Simulation summary

Ti7Bi2 (P-62m) by DFT-r2SCAN → bare plasma frequency ω$_{pl}$ 1.54 eV, r.m.s. Fermi speed 1.47 ×10⁵ m/s, resistivity–mean free path product (ρλ) 33.0 ×10⁻¹⁶ Ω m², min. plasma freq. 1.42 eV, maximum Drude plasma frequency 1.75 eV, ρλ product along the best axis 27.0 ×10⁻¹⁶ Ω m²
intermetallic Pd$_2$Pt$_8$Al (Immm) by DFT-r2SCAN → Pd 4d orbital occupancy per atom 9.2, DOS-weighted average of E − E$_F$ over occupied Pd 4d states -2.78 eV, Pt 5d orbital occupancy per atom 8.9, DOS-weighted average of E − E$_F$ over occupied Pt 5d states -3.39 eV, Al 3p orbital occupancy per atom 2.1, DOS-weighted average of E − E$_F$ over occupied Al 3p states -5.20 eV
Cs4GeS4 (P42/nmc) by r2SCAN+rVV10 shifted to the HSE06 gap → E$_{onset}$ (direct absorption, α = 1/μm) 4.04 eV, calculated absorption onset relative to the band gap 0.39 eV, E$_{onset}$ (direct absorption, α = 10/μm) 4.49 eV, 589 nm absorption coefficient due to k-conserving transitions 0.00 per μm, ideal solar cell efficiency η (thickness L = 0.5 μm, direct absorption) 0.1 %
francium rhodium hydride Fr$_3$RhH$_6$ (Fm$\bar{3}$m) by DFT-r2SCAN → electric field gradient V$_{zz}$ at Rh 0.00 ×10²¹ V/m², electric field gradient V$_{zz}$ at H 1.10 ×10²¹ V/m², η$_Q$(H) 0.00, absolute value of eQV_zz/h at the hydrogen nucleus 0.076 MHz, frequency of the uppermost H NQR line 0.057 MHz
cubic Hf3N4 (I-43d) by r2SCAN shifted to the HSE06 gap → 589 nm absorption coefficient due to k-conserving transitions 0.015 per μm, ideal solar cell efficiency η (thickness L = 0.5 μm, direct absorption) 4.8 %
NaErP$_2$S$_6$ (P$\bar{1}$) by DFT-r2SCAN → elastic modulus c$_{45}$ -0.4 GPa, elastic modulus c$_{46}$ 0.1 GPa, elastic modulus c$_{56}$ -3.1 GPa
intermetallic PdAgAl$_2$ (P4/mmm) by DFT-r2SCAN → shear modulus 47.2 GPa, Young's modulus (Y) 127 GPa, Poisson's coefficient ν 0.35, mass density 7.38 g/cm3, bulk modulus (K) 137 GPa, universal elastic anisotropy (A$_U$) 2.7
intermetallic Ti$_6$AgBi$_2$ (P$\bar{6}$2m) by DFT-r2SCAN → net magnetic moment μ 0.00 μB per atom
C$_{13}$H$_{15}$NO (P$\bar{1}$) by r2SCAN+rVV10 → electron band mass 3.40 mₑ
RbInPo2 (I4/mcm) by r2SCAN+rVV10 → distance to the convex hull 0.0 meV/atom, cohesive energy (E$_{coh}$) 2.81 eV per atom, mass density 6.73 g/cm3, heat of formation with spin-orbit effects included -0.654 eV per atom
intermetallic VPt$_9$In$_2$ (P4/mmm) by DFT-r2SCAN → electric field gradient V$_{zz}$ at V -3.20 ×10²¹ V/m², η$_Q$(V) 0.00, absolute value of eQV_zz/h at the vanadium nucleus 4.03 MHz, frequency of the uppermost V NQR line 0.863 MHz, electric field gradient V$_{zz}$ at In 1.33 ×10²¹ V/m², η$_Q$(In) 0.00
Y$_6$As$_5$Te (C2/m) by r2SCAN+rVV10 → electric field gradient V$_{zz}$ at Te -0.36 ×10²¹ V/m², η$_Q$(Te) 0.74
intermetallic La$_4$PtIn (F$\bar{4}$3m) by DFT-r2SCAN → calculated energy band gap 0.00 eV
intermetallic MnFe$_2$Pt (I4/mmm) by DFT-r2SCAN → CIELAB lightness L* 80, CIELAB a* (+ red, − green) 0.00, CIELAB yellow-blue coordinate b* 0.00, colour coordinate C* (CIELAB) 0.00
zinc rhenium fluoride ZnReF$_6$ (R$\bar{3}$) by DFT-r2SCAN → electron band mass 9.40 mₑ
Co2InGa (P4/mmm) by DFT-r2SCAN → ε$_2$^inter(0.5 eV) 47, ε$_2$^inter(0.75 eV) 37, ε$_2$^inter(1 eV) 36, ε$_2$^inter(1.25 eV) 25, ε$_2$^inter(1.5 eV) 20, ε$_2$^inter(2 eV) 16